r²SCAN+rVV10 with HSE06 band edges gives the nickel germanide (001) (Pnma)/SrCuAs (10-10) (P6$_{3}$/mmc) interface (remark: this method failed a lab check: a barrier's change between two metals on one substrate) an electron barrier height of 0.629 eV and a hole barrier height of -0.105 eV.
r²SCAN with HSE06 band edges gives a Hf$_{5}$Si$_{3}$/SiGe (110) Schottky contact an electron barrier height of 0.410 eV and a hole barrier height of 0.624 eV.